amorphous SiO2 surface with an OH density of 4.1 nm⁻², reaction O-[C3H9Si]* + Si(OH)(OtBu)3 → O-Si(OtBu)3* + [C3H9Si]OH (Si(OH)(OtBu)3 = tris(tert-butoxy)(hydroxy)silane) at a full inhibitor layer of (dimethylamino)trimethylsilane (bound by SiMe3(NMe2) + H* → SiC3H9* + C2H7N; 2.8 per nm²), less one molecule per cell,, 1.45 nm² cell; HSE06-D3(BJ)//r2SCAN+rVV10 (remark: not checked against measurements; one patch of a glass that a learned potential made; the slab has a lower form); energy of the adsorbed products relative to the separated reactants 0.15 eV; energy of the separated products relative to the separated reactants 0.46 eV
bare TiN(100) surface, reaction Ru(tmm)(CO)3 → Ru(tmm)(CO)2* + CO* (Ru(tmm)(CO)3 = tricarbonyl(trimethylenemethane)ruthenium) at a full inhibitor layer of diethyl sulfide (bound by Et2S → C2H5S* + C2H5*; 2.2 per nm²), 1.78 nm² cell; rev-vdW-DF2//r2SCAN+rVV10 (remark: not checked against measurements; a higher saddle may lie on the way; an unconfirmed saddle; other bonds change too); transition-state energy relative to the separated reactants 1.27 eV; ΔE‡ shift of the TS level by the inhibitor (inhibited − uninhibited, best site on each) 1.57 eV